Calculated properties

According to r2SCAN, the barium tantalum ruthenium arsenide BaTaRuAs2 (I-4m2, no. 119) has a resistivity × MFP, worst axis of 102 ×10⁻¹⁶ Ω m². According to r2SCAN, Cu12GaAl3 intermetallic (P4/mmm, no. 123) has a resistivity × MFP, worst axis of 7.83 ×10⁻¹⁶ Ω m². According to r2SCAN, YZr3Rh4 (R-3m) has a resistivity × MFP, worst axis of 21.7 ×10⁻¹⁶ Ω m². According to r2SCAN, Y2PtIn intermetallic (P4/mmm, no. 123) has a resistivity × MFP, worst axis of 15.2 ×10⁻¹⁶ Ω m².